Computed values

α-cristobalite SiO<sub>2</sub>(101) surface with 4.9 single silanol groups per nm², band of the rock of CH3 bonded to N (mixed with the antisymmetric deformation of CH3 bonded to N; the highest in wavenumber of 3 such; one mode per cell) at the reacting site before the step O-Hf(C5H5)(NMe2)(OH)* + H2O → O-Hf(C5H5)(OH)2* + HNMe2 (earlier: HfCp(NMe2)3 binds at O-H and loses NMe2 as HNMe2, then H2O replaces the grafted group's NMe2 with OH, releasing HNMe2), 1.6 nm² per periodic cell
functional: DFT-PBEsol
remark: not checked against measurements
IR intensity per cell from the dynamic dipole normal to the surface: 7.4 km/mol